r2SCAN meta-GGA gives Ce1 Pd1 Sn1 (space group Pnma) an elastic tensor component C44 of 34.9 GPa, an elastic tensor component C55 of 31.7 GPa and an elastic tensor component C66 of 33.1 GPa. r2SCAN meta-GGA predicts that N2 O1 Sc3 (space group Immm) has an elastic tensor component C44 of 154 GPa, an elastic tensor component C55 of 157 GPa and an elastic tensor component C66 of 158 GPa. r2SCAN+rVV10 predicts that Ag1 Ga1 Se1 Te1 (space group Cc) has an elastic tensor component C11 of 82.6 GPa, an elastic tensor component C12 of 35.2 GPa, an elastic tensor component C13 of 47.6 GPa, an elastic tensor component C22 of 83.1 GPa, an elastic tensor component C23 of 47.6 GPa and an elastic tensor component C33 of 64.2 GPa. r2SCAN+rVV10 predicts that C3H10CuO8 (space group P-1) has an elastic tensor component C11 of 57.4 GPa, an elastic tensor component C12 of 23.7 GPa, an elastic tensor component C13 of 16.5 GPa, an elastic tensor component C22 of 50.8 GPa, an elastic tensor component C23 of 24.9 GPa and an elastic tensor component C33 of 48.8 GPa.